Computed values

Task: estimate the r2SCAN result for cubic Ag in Fm3̄m (stretched along [111], otherwise unconstrained) (remark: past the first instability in r2SCAN).
Answer: lowest vibrational frequency of a small supercell strained 10% in tension (rigid translations removed, imaginary shown as negative) 1.06 THz and lowest vibrational frequency of a small supercell strained 17.5% in tension (rigid translations removed, imaginary shown as negative) -0.99 THz

Q: What does r2SCAN give for Mo3Si in Pm-3n (Cr3Si-type structure, in tension along [110], other stresses relaxed)?
A: The lowest vibrational frequency of a small supercell strained 12.5% in tension (rigid translations removed, imaginary shown as negative) is 2.80 THz and the lowest vibrational frequency of a small supercell strained 17.5% in tension (rigid translations removed, imaginary shown as negative) is 1.85 THz.